Calculated properties

crystal & symmetry & case & functional & remark & result \\
\hline
baddeleyite-type hafnium dioxide & - & bromine substituting for oxygen, charge 0, spin 1/2, on the O site with 3 Hf at a mean 2.08 Å, about C1 symmetry, nucleus: O with 4 Hf at 2.12 to 2.21 Å, 2.12 Å from the atom with the most spin & r2SCAN on HSE06 geometries & in a test radical the isotropic part was over 25% off the all-electron value & ¹⁷O hyperfine coupling (A_xx + A_yy + A_zz)/3 -2.96 MHz; axial component of the ¹⁷O hyperfine tensor, (A∥ − A_iso)/2 -2.94 MHz \\
α-aluminium oxide & R-3c & calcium substituting for aluminum next to gallium substituting for aluminum, charge 0, spin 1/2, about C1 symmetry, nucleus: O with 3 Al at 1.87 to 2.00 Å, with the most spin & hybrid DFT (HSE06) & - & ¹⁷O hyperfine coupling (A_xx + A_yy + A_zz)/3 -54.2 MHz; axial component of the ¹⁷O hyperfine tensor, (A∥ − A_iso)/2 -90.7 MHz; ¹⁷O quadrupole coupling constant -9.29 MHz; quadrupolar asymmetry parameter η_Q 0.34; ∫(ρ↑ − ρ↓) dV over the atom's Voronoi cell 0.554 electrons; s-orbital spin population in the atom's PAW sphere 0.011 electrons \\
monoclinic zirconium oxide & P2_1/c & nickel substituting for zirconium, charge +1, spin 1/2, about C1 symmetry, nucleus: O with 3 Zr at 2.05 to 2.19 Å, 2.83 Å from the atom with the most spin & r2SCAN on HSE06 geometries & a lower, rearranged state exists; in a test radical the isotropic part was over 25% off the all-electron value & ¹⁷O hyperfine coupling (A_xx + A_yy + A_zz)/3 -7.65 MHz; axial component of the ¹⁷O hyperfine tensor, (A∥ − A_iso)/2 -6.75 MHz \\
bixbyite indium sesquioxide & - & nitrogen substituting for oxygen next to zinc substituting for indium, charge +2, spin 1, on the In site with 6 O at a mean 2.19 Å, about C1 symmetry, nucleus: O with 1 N at 1.26 Å, 1.26 Å from the atom with the most spin & PBEsol on HSE06 geometries & - & ¹⁷O hyperfine coupling (A_xx + A_yy + A_zz)/3 -10.1 MHz; axial component of the ¹⁷O hyperfine tensor, (A∥ − A_iso)/2 24.7 MHz; ¹⁷O quadrupole coupling constant -6.92 MHz; ∫(ρ↑ − ρ↓) dV over the atom's Voronoi cell 0.570 electrons \\
α-quartz SiO2 & P3221 & Zr on Si's site next to Zr on Si's site, charge -1, spin 1/2, about C1 symmetry, nucleus: O with 1 Si at 1.59 Å and 1 Zr at 1.97 Å, 1.97 Å from the atom with the most spin & PBEsol on HSE06 geometries & a lower, rearranged state exists & ¹⁷O hyperfine coupling (A_xx + A_yy + A_zz)/3 -14.3 MHz; axial component of the ¹⁷O hyperfine tensor, (A∥ − A_iso)/2 -2.34 MHz; ¹⁷O quadrupole coupling constant -2.46 MHz; ∫(ρ↑ − ρ↓) dV over the atom's Voronoi cell 0.022 electrons \\
B1 magnesia & - & aluminum substituting for magnesium next to boron substituting for magnesium, charge +1, spin 1/2, about Cs symmetry, nucleus: O with 1 Al at 1.91 Å and 4 Mg at 1.99 to 2.17 Å, 2.76 Å from the atom with the most spin, mean of 2 alike & r2SCAN on HSE06 geometries & in a test radical the isotropic part was over 25% off the all-electron value & ¹⁷O hyperfine coupling (A_xx + A_yy + A_zz)/3 -43.9 MHz; axial component of the ¹⁷O hyperfine tensor, (A∥ − A_iso)/2 -4.61 MHz \\
HfZrO4 & Pc & C on O's site next to W on Hf's site, polar orthorhombic phase, Hf and Zr in alternate (001) planes, charge +1, spin 1/2, on the O site with 2 Hf and 1 Zr at a mean 2.11 Å, about C1 symmetry, nucleus: O with 1 W at 2.01 Å and 2 Zr at 2.10 to 2.22 Å, 2.78 Å from the atom with the most spin & hybrid DFT (HSE06) & this charge is never the stable one & ¹⁷O hyperfine coupling (A_xx + A_yy + A_zz)/3 -6.81 MHz; axial component of the ¹⁷O hyperfine tensor, (A∥ − A_iso)/2 -5.90 MHz; ¹⁷O quadrupole coupling constant -3.61 MHz; quadrupolar asymmetry parameter η_Q 0.63; ∫(ρ↑ − ρ↓) dV over the atom's Voronoi cell 0.035 electrons; s-orbital spin population in the atom's PAW sphere 0.001 electrons \\
zircon (ZrSiO4) & - & lanthanum substituting for zirconium next to a vacancy on the oxygen sublattice, charge 0, spin 1/2, about Cs symmetry, nucleus: O with 1 Si at 1.61 Å, 1 Zr at 2.18 Å and 1 La at 2.31 Å, 5.7 Å from the atom with the most spin & DD-PBE0 on HSE06 geometries & this charge is never the stable one & ¹⁷O hyperfine coupling (A_xx + A_yy + A_zz)/3 -6.04 MHz; axial component of the ¹⁷O hyperfine tensor, (A∥ − A_iso)/2 -0.71 MHz; ¹⁷O quadrupole coupling constant -2.81 MHz; ∫(ρ↑ − ρ↓) dV over the atom's Voronoi cell 0.004 electrons \\
monoclinic gallia & - & carbon substituting for oxygen next to germanium substituting for gallium, charge 0, spin 1/2, on the Ga site with 4 O at a mean 1.84 Å and the O site with 3 Ga at a mean 1.87 Å, about C1 symmetry, nucleus: O with 3 Ga at 1.85 to 1.94 Å, 2.96 Å from the atom with the most spin & r2SCAN on HSE06 geometries & in a test radical the isotropic part was over 25% off the all-electron value & ¹⁷O hyperfine coupling (A_xx + A_yy + A_zz)/3 -12.5 MHz; axial component of the ¹⁷O hyperfine tensor, (A∥ − A_iso)/2 -5.19 MHz \\